First-principles data

We ran r2SCAN+rVV10 on t-HfO2:Er (P42/nmc) with 6.25% Er on the cation sublattice and 1.56% charge-compensating V_O on the O sublattice (clamped to the polar phase's (001) plane at 0% biaxial strain, in its own lowest orientation, one quasi-random Hf30Er2O63 cell) (remark: the tetragonal cell is distorted, and is tetragonal only on average) and found that its effective CN of Er is 7.4, its average bond length of Er is 2.307 angstrom, its effective CN of Hf is 6.5, its average bond length of Hf is 2.129 angstrom, its effective CN of O is 3.3 and its average bond length of O is 2.138 angstrom.
We ran r2SCAN+rVV10 on monoclinic (P21/c) Hf0.5Zr0.5O2 with Er on 6.25% of the cation sites and compensating vacancies on 1.56% of the O sites (stress-free, one quasi-random Hf15Zr15Er2O63 cell) and found that its effective CN of Er is 6.8, its average bond length of Er is 2.260 angstrom, its effective CN of Hf is 6.6, its average bond length of Hf is 2.123 angstrom, its effective CN of Zr is 6.6 and its average bond length of Zr is 2.137 angstrom.
When erbium-doped ZrO2 in the polar Pca2_1 phase, Er on 6.25% of cation sites with compensating V_O on 1.56% of O sites ((001) film at -2% biaxial strain, one quasi-random Zr30Er2O63 cell) is calculated with r2SCAN+rVV10, the effective CN of Er is 6.4, the average bond length of Er is 2.234 angstrom, the effective CN of Zr is 6.7, the average bond length of Zr is 2.129 angstrom, the effective CN of O is 3.4 and the average bond length of O is 2.131 angstrom.
When rutile TiO2 with 1 Er_Ti and 1 H_i per 8-f.u. cell (lowest arrangement found, stress-free, space group P1) is calculated with r2SCAN+rVV10 (remark: not checked against measurements), the effective coordination number (ECN) of erbium is 6, the maximum Er displacement from the ideal position is 0.06 angstrom, the maximum O displacement from the ideal position is 0.29 angstrom, the average H bond length is 0.979 angstrom, the shortest H bond length is 0.979 angstrom and the effective coordination number (ECN) of hydrogen is 1.
When t-HfO2:Er (P42/nmc) with 6.25% Er on the cation sublattice and 1.56% charge-compensating V_O on the O sublattice (stress-free, one quasi-random Hf30Er2O63 cell) is calculated with r2SCAN+rVV10, the effective CN of Er is 7.7, the average bond length of Er is 2.306 angstrom, the effective CN of Hf is 6.7, the average bond length of Hf is 2.142 angstrom, the effective CN of O is 3.4 and the average bond length of O is 2.150 angstrom.
We ran r2SCAN+rVV10 on Er-doped m-Hf0.5Zr0.5O2 (P21/c), 12.5 cat% Er, with 3.12% compensating O vacancies (stress-free, one quasi-random Hf14Zr14Er4O62 cell) and found that its effective CN of Er is 6.6, its average bond length of Er is 2.266 angstrom, its effective CN of Hf is 6.5, its average bond length of Hf is 2.119 angstrom, its effective CN of Zr is 6.6 and its average bond length of Zr is 2.137 angstrom.